First-principles data

the reaction AlHI2* → AlHI* + I* on Al-terminated Ni2Al3(10-11) | RPBE//rev-vdW-DF2 | activation energy from the adsorbed reactant: 0.16 eV | transition-state energy relative to the gas-phase reactant: -1.71 eV